Compound	Symmetry	Case	Method	Remark	Substitution energy [eV]
InBiTe2	R3m, rhombohedral	cadmium replacing indium, 1 of 7 replaced	DFT-r2SCAN	-	0.57
GeS2O8	C2/m	P substituting for O (site 2 of 3), 1 in 24	rVV10	-	4.35
powellite (calcium molybdate)	-	vanadium replacing calcium, 1 of 8 replaced	DFT-PBEsol	-	4.75
TaSiC2	Cm, monoclinic	germanium replacing carbon (site 5 of 8), 1 of 24 replaced	DFT-r2SCAN	-	3.34
delafossite copper indium oxide	-	iridium replacing copper, 1 of 13 replaced	PET-OMat-S (machine-learned potential)	-	2.92
AgAl7	Fm-3m, cubic	zinc replacing aluminum (next to 2 Ag and 10 Al), 1 of 28 replaced	PET-MAD-S 1.6 (machine-learned potential)	-	0.08
Pt3In7	Im-3m, cubic	aluminum replacing platinum, 1 of 12 replaced	DFT-HSE06	doubtful: it includes the strain energy of another functional's geometry	2.15
YRhInGa4	P4/mmm, tetragonal	tin replacing gallium, 1 of 16 replaced	r2SCAN+SOC	doubtful: it includes the strain energy of another functional's geometry	0.53
Cs2Ge3Te5	C2/m, monoclinic	strontium replacing cesium, 1 of 6 replaced	AM05	doubtful: it includes the strain energy of another functional's geometry	-0.52
Cd5ZnS4Te2	P3m1, trigonal	phosphorus replacing tellurium (site 2 of 2), 1 of 8 replaced	DFT-HSE06	doubtful: it includes the strain energy of another functional's geometry	1.40
MnP-type platinum silicide	-	lithium replacing platinum, 1 of 16 replaced	MACE-MPA-0 (machine-learned potential)	-	1.01
Lu3Pd4	R-3, rhombohedral	copper replacing palladium (site 2 of 3), 1 of 16 replaced	PET-MAD-S 1.6 (machine-learned potential)	-	1.35
NbCu2Zn3	P4/mmm, tetragonal	lithium replacing zinc (14-fold site), 1 of 12 replaced	DFT-r2SCAN	doubtful	0.06
TaSn2S4Se2	-	chlorine replacing sulfur (next to 3 Sn) in a sheet, 1 of 12 replaced	DFT-r2SCAN	-	-0.54
La2Pt2Ge3	P2_1/m, monoclinic	arsenic replacing germanium (3-fold site), 1 of 12 replaced	DFT-HSE06	-	-0.39
Au2InAl3	P-4m2, tetragonal	magnesium replacing indium, 1 of 4 replaced	vdW-DF3-opt2	-	-0.62
strontium monofluorophosphate (SrPO3F)	P2_1/c, monoclinic	hydrogen replacing fluorine, 1 of 4 replaced	DFT-PBEsol	-	3.58
LaRhSb2	C2/m, monoclinic	nickel replacing rhodium, 1 of 8 replaced	SCAN+rVV10	doubtful: it includes the strain energy of another functional's geometry	0.26
V3Mo3B4	C2, monoclinic	niobium replacing vanadium (6-fold site), 1 of 9 replaced	DFT-PBEsol	-	0.18
HfPd6Al	P4/mmm, tetragonal	tantalum replacing hafnium, 1 of 4 replaced	DFT-HSE06	-	1.35
Cd2SSe	P-1, triclinic	bromine replacing sulfur (site 1 of 2), 1 of 9 replaced	SevenNet-0 (machine-learned potential)	doubtful	-0.42
SnSi10C	Pm, monoclinic	aluminum replacing silicon (site 10 of 10), 1 of 40 replaced	DFT-HSE06	doubtful: it includes the strain energy of another functional's geometry	0.87
Pb2SeTe	R3m, rhombohedral	arsenic replacing selenium, 1 of 7 replaced	DFT-r2SCAN	doubtful	1.76
fergusonite yttrium niobate	-	silver replacing niobium, 1 of 4 replaced	DFT-HSE06	-	14.35
NaNiSO4F	C2/c, monoclinic	calcium replacing sodium, 1 of 4 replaced	DFT-r2SCAN	not the ground state	-1.36
Pt6AgSn	P4/mmm, tetragonal	lithium replacing silver, 1 of 4 replaced	DFT-PBEsol	-	-1.61
GeSb4STe6	P-3m1	Ti substituting for Sb (next to 6 Te), 1 in 16	r2SCAN+rVV10	doubtful: the run may have ended in a false, metastable or unconverged electronic or spin state	-1.40
wurtzite-stannite Cu2CdSiS4	-	bromine replacing sulfur (site 2 of 3), 1 of 16 replaced	DFT (LDA)	doubtful: it includes the strain energy of another functional's geometry	1.80
Ge3Si	Pmm2, orthorhombic	indium replacing germanium (next to 4 Ge), 1 of 24 replaced	DFT-HSE06	-	0.96
MoP2	Cmc21	Nb substituting for Mo, 1 in 12	DFT-HSE06	-	-0.27
Mg2PdBi	P4/mmm, tetragonal	lithium replacing magnesium, 1 of 16 replaced	DFT-PBEsol	-	0.01
Y5Si3	P63/mcm	Pt substituting for Si, 1 in 12	DFT-PBEsol	-	-0.08